tetragonal ruthenium cobalt iridium silicide RuCoIrSi6 in I4mm; DFT-PBE (remark: doubtful: it includes the strain energy of another functional's geometry); formation energy: -0.39 eV/atom
orthorhombic hafnium molybdenum niobium oxide Hf2MoNbO8 in Amm2; revTPSS (remark: doubtful: it includes the strain energy of another functional's geometry); formation energy: -2.75 eV/atom
tetragonal LiMgBi intermetallic in P4/nmm; PET-OMat-S (machine-learned potential); formation energy: -0.35 eV/atom
orthorhombic Ta2VCN2 in Amm2; PET-MAD-S 1.6 (machine-learned potential); formation energy: -0.98 eV/atom